First-principles data

DFT-PBEsol gives Pb4SSe3 in Pmmm, #47 a theoretical density of 8.213 g/cm^3, a mean nearest-neighbour distance of 3.008 Å, a lattice parameter along the a axis of 4.279 Å, a unit cell dimension b of 6.058 Å, a c-axis lattice parameter of 8.563 Å and an average nearest-neighbor distance at the 6-coordinate Pb site of 3.028 Å.
DFT-PBE predicts that LuFe4C4 in P42/n has a largest local magnetic moment (spin contribution) of 0.000 Bohr magnetons.
DFT-PBE predicts that a 2D sheet of VTe2 has a net spin moment of 0.30 Bohr magnetons per atom.
MACE-MPA-0 (machine-learned potential) gives ZnCd2N2 in I4/mmm, #139 an average volume per atom of 14.9 Å³ per atom.